amorphous In-Ga-Zn-O (In:Ga:Zn = 1:2:1), O atom (bonded to 2 In and 2 Ga; 2.42 Å from the defect) at an O vacancy (charge +2; the missing O was bonded to 2 Ga and 2 Zn; nearest metals Ga at 2.1 Å, Zn at 2.2 Å, Zn at 2.5 Å, Ga at 2.6 Å and Ga at 3.4 Å) by HSE06 on r2SCAN geometries (remark: such values missed their lab check; a learned potential made the glass) → electric quadrupole coupling constant C_Q of the O-17 nucleus -3.58 MHz
amorphous In-Ga oxide (In:Ga = 2:1), O atom (bonded to 2 In and 2 Ga; 3.97 Å from the defect) at interstitial H (charge -1; as a hydroxyl; nearest metals In at 2.4 Å, In at 2.5 Å, In at 2.5 Å, In at 2.9 Å and Ga at 3.2 Å) by HSE06 on r2SCAN geometries (remark: such values missed their lab check; a learned potential made the glass; it may ionize in a larger cell; metals trap two of the electrons, and in HSE06 such forms are almost never as stable as charge +1; includes a lasting rearrangement of the glass) → electric quadrupole coupling constant C_Q of the O-17 nucleus -1.61 MHz
amorphous In-Ga oxide (In:Ga = 3:1), O atom (bonded to 3 In and 1 Ga; 3.03 Å from the defect) at an O vacancy holding two H (charge 0; as two H on metals; the missing O was bonded to 4 In; nearest metals In at 2.2 Å, In at 2.2 Å, In at 2.2 Å, In at 2.4 Å and In at 3.7 Å) by HSE06 on r2SCAN geometries (remark: such values missed their lab check; a learned potential made the glass) → electric quadrupole coupling constant C_Q of the O-17 nucleus -3.33 MHz
low-density amorphous InGaZnO4 (5.53 g/cm³), O atom (bonded to 2 Ga and 1 Zn; 2.48 Å from the defect) at an O vacancy with one H 4.3 Å away (charge +1; as H on metal; the missing O was bonded to 3 Ga and 1 Zn; the metals nearest to the vacant site are Ga at 2.1 Å, Zn at 2.2 Å, Ga at 2.4 Å, Ga at 2.5 Å and Ga at 3.1 Å) by LAK on r2SCAN geometries (remark: such values missed their lab check; a learned potential made the glass; the structure isn't a minimum in HSE06) → electric quadrupole coupling constant C_Q of the O-17 nucleus 5.01 MHz